First-principles data

| Formula | Case | Functional | Remark | Energy of segregation from the same kind of site in bulk Al3Sc to the most stable site (negative if bound) [eV] |
|---|---|---|---|---|
| Ru on the Al site at the Σ5 (210)[001] symmetric tilt grain boundary of L1_2 Al3Sc | 0.89 at/nm² of solute | RPBE | not checked against measurements | -0.85 |